compound, space group, theory, remark, result
LiAgAl2Te3Se, "Cm, monoclinic", DFT-r2SCAN, doubtful, directional harmonic mean hole mass ⟨1/mh*⟩⁻¹ 0.608 m₀
NaLuBi2O6, "R3, rhombohedral", DFT-r2SCAN, -, directional harmonic mean hole mass ⟨1/mh*⟩⁻¹ 1.621 m₀
Hf3TiRh4P4, "P-43m, cubic", EV93, -, directional harmonic mean hole mass ⟨1/mh*⟩⁻¹ 0.368 m₀
BaCaW2O8, "I-4m2, tetragonal", DFT-r2SCAN, doubtful, directional harmonic mean hole mass ⟨1/mh*⟩⁻¹ 2.321 m₀
InAlSe3, "C2/m, monoclinic", vdW-DF-cx, doubtful, directional harmonic mean hole mass ⟨1/mh*⟩⁻¹ 0.986 m₀
SrLa2S2F4, "I4/mmm, tetragonal", DFT-PBEsol, -, directional harmonic mean hole mass ⟨1/mh*⟩⁻¹ 0.626 m₀; arithmetic mean of the Voigt and Reuss shear moduli 46.85 GPa; Hill-averaged Young's modulus 120.3 GPa; C11 157.1 GPa; C12 58.52 GPa
PbAg2SiS3Se, "P1, triclinic", DFT-PBEsol, -, directional harmonic mean hole mass ⟨1/mh*⟩⁻¹ 0.534 m₀; arithmetic mean of the Voigt and Reuss shear moduli 13.96 GPa; Hill-averaged Young's modulus 37.64 GPa; VRH Poisson's ratio 0.348; longitudinal wave velocity of the polycrystalline aggregate 3.193 km s⁻¹
Cd5S2Se2Te, "Imm2, orthorhombic", DFT (LDA), -, directional harmonic mean hole mass ⟨1/mh*⟩⁻¹ 0.131 m₀
WMo2SSe5, "Cm, monoclinic", rVV10, -, directional harmonic mean hole mass ⟨1/mh*⟩⁻¹ 0.894 m₀; arithmetic mean of the Voigt and Reuss shear moduli 31.49 GPa; Hill-averaged Young's modulus 78.35 GPa; VRH Poisson's ratio 0.244
Sr4Y3Sc5O16, "Pm, monoclinic", DFT-HSE06, -, directional harmonic mean hole mass ⟨1/mh*⟩⁻¹ 2.041 m₀; enthalpy of mixing ΔH_mix from the Pnma end members SrY2O4 and SrSc2O4 18.91 meV/atom
Rb2TlPO4, "Imm2, orthorhombic", mTASK, doubtful, directional harmonic mean hole mass ⟨1/mh*⟩⁻¹ 1.940 m₀
Cd3AsBr3, Pm, OFR2, -, directional harmonic mean hole mass ⟨1/mh*⟩⁻¹ 0.258 m₀
TlAgSe, "P4/nmm, tetragonal", DFT-r2SCAN, -, directional harmonic mean hole mass ⟨1/mh*⟩⁻¹ 0.596 m₀
Na2LuScSeS3, "Pm, monoclinic", AM05, -, directional harmonic mean hole mass ⟨1/mh*⟩⁻¹ 0.464 m₀
Ga2Al2N3P, "Cmm2, orthorhombic", DFT (LDA), doubtful: the gap is so narrow that the bands may be inverted, directional harmonic mean hole mass ⟨1/mh*⟩⁻¹ 0.344 m₀
Au2Al2SSe3, C2, DFT-r2SCAN, -, directional harmonic mean hole mass ⟨1/mh*⟩⁻¹ 1.067 m₀
Ba2Sr2O3, "Cmm2, orthorhombic", DFT-PBEsol, doubtful: the gap is so narrow that the bands may be inverted, directional harmonic mean hole mass ⟨1/mh*⟩⁻¹ 0.773 m₀
AgBiOSe, "P4/nmm, tetragonal", DFT-PBEsol, -, directional harmonic mean hole mass ⟨1/mh*⟩⁻¹ 0.361 m₀; arithmetic mean of the Voigt and Reuss shear moduli 37.15 GPa; Hill-averaged Young's modulus 97.06 GPa; C11 141.9 GPa; C12 78.07 GPa
LaYSc2Ge2O10, C2, r²SCAN+D3(BJ)-ATM, -, directional harmonic mean hole mass ⟨1/mh*⟩⁻¹ 1.147 m₀
La4O4TeS, "Cmmm, orthorhombic", r²SCAN+rVV10, -, directional harmonic mean hole mass ⟨1/mh*⟩⁻¹ 0.693 m₀
K3RbCl4F4, "Amm2, orthorhombic", HSE03, doubtful, directional harmonic mean hole mass ⟨1/mh*⟩⁻¹ 3.484 m₀
HfSnSSe3, "P3m1, trigonal", TASK, -, directional harmonic mean hole mass ⟨1/mh*⟩⁻¹ 0.331 m₀
Ba2IrH5, I4mm, DFT-PBEsol, doubtful: two programs disagree under PBEsol, directional harmonic mean hole mass ⟨1/mh*⟩⁻¹ 1.517 m₀
Li2CdBr4, "P-42m, tetragonal", PBEsol+U+D3(BJ)-ATM, -, directional harmonic mean hole mass ⟨1/mh*⟩⁻¹ 0.891 m₀; arithmetic mean of the Voigt and Reuss shear moduli 6.25 GPa; Hill-averaged Young's modulus 16.84 GPa; C11 22.11 GPa; C12 15.23 GPa